{"compound": "bond-breaking step HCOOH* → HCOO* + hydrogen adatom on molybdenum (110) with a preadsorbed CO density of 10.7 nm⁻²", "system": "1.12 nm² cell", "method": "harmonic transition-state theory on r²SCAN+rVV10//rev-vdW-DF2", "remark": "the same calculation in rev-vdW-DF2 missed its lab check on clean surfaces' barriers", "decadic logarithm of the forward rate coefficient in s⁻¹ at 200 °C": 6.0, "decadic logarithm of the forward rate coefficient in s⁻¹ at 300 °C": 7.3, "decadic logarithm of the forward rate coefficient in s⁻¹ at 400 °C": 8.3, "log10(k_rev/s⁻¹) at 300 °C, per site at unit coverages": -1.9}